BaCa2Mg2Sn2 in R-3m | GGA-PBEsol | lattice constant a: 5.054 Å | lattice constant c: 28.54 Å | density: 3.973 g/cm³ | mean distance to the nearest neighbour: 3.117 Å | shortest distance between two atoms: 2.969 Å
HgTe3Zn2 in P3m1, (11-20) surface, 6.6 Å film | GGA-PBEsol | calculated smallest direct gap: 1.394 eV
ordered SnS0.5Se1.5 in P1, tellurium substituting for selenium (site 5 of 6), 1 in 12 | r2SCAN+D3(BJ) | calculated widest gap near the Fermi level: 0.720 eV | calculated gap between filled and empty levels: 0.720 eV
NiY3 in Pnma, (110) surface, 8.3 Å film | LDA (remark: doubtful: it includes the strain energy of another functional's geometry) | surface energy: 1.46 J/m²
GaZr2 in P6_3/mmc, (11-20) surface, 9.6 Å film | r2SCAN+rVV10 | calculated band gap: 0.00 eV [lab value: bulk GaZr2 (C16, I4/mcm): band gap 0 eV (a metal, no gap)]
CsCl-type AsU, lead substituting for arsenic, 1 in 16 | GGA-PBEsol | density of states within about 0.4 eV of the Fermi level: 2.269 states/eV per atom | spin polarisation near the Fermi level: 73.50 % | net spin moment of the cell: 42.39 μB | largest spin moment on one atom: 2.216 μB
Al4LaPd2Rh in R-3m, neutral aluminum-on-rhodium antisite defect, 32-atom cell, from the pure elements | r²SCAN | defect formation energy: 2.31 eV
Al3Cu2Y in P6/mmm | r²SCAN | lattice constant a: 5.319 Å | lattice constant c: 4.022 Å
Hf3TiN4 in P4/mmm, neutral Hf vacancy (site 2 of 2), 32-atom cell | r²SCAN | density of states within about 0.4 eV of the Fermi level: 0.341 states/eV per atom
Pd9ZnZr2 in P4/mmm, lithium substituting for palladium (site 4 of 4), 1 in 36 | GGA-PBEsol | density of states within about 0.4 eV of the Fermi level: 0.463 states/eV per atom
Cs2TeCl4I2 in I4/mmm, (101) surface, 18.8 Å film | LDA (remark: doubtful: it includes the strain energy of another functional's geometry) | surface energy: 0.09 J/m²
La4SbSi2 in I-42d, nickel substituting for silicon, 1 in 8 | GGA-PBEsol | substitution energy: 1.57 eV
Li2S in Pnma, (010) surface, 7.5 Å film | GGA-PBEsol | surface energy: 0.60 J/m²
SSeSn in R3m | r²SCAN | lattice constant a: 7.567 Å | lattice constant c: 18.48 Å
double perovskite CaMoO6Sr2, silver substituting for calcium, 1 in 4 | GAM | net spin moment of the cell: 1.001 μB | largest spin moment on one atom: 0.347 μB
La2Ni2Zn in Immm, (100) surface, 4.3 Å film | r²SCAN | mean distance to the nearest neighbour: 2.529 Å | distance between the film's outermost nuclei: 2.693 Å | shortest distance between two atoms: 2.288 Å